Computed values

- MoSi$_2$ (space group I4/mmm, #139), Re hopping between interstitial positions: r2SCAN meta-GGA magnetic moment of Re at the transition state 0 μ_B, defect relaxation volume in the saddle-point configuration 31.6 Å³, nearest rhenium-silicon distance at the transition state 2.16 angstrom, nearest rhenium-molybdenum distance at the transition state 2.37 angstrom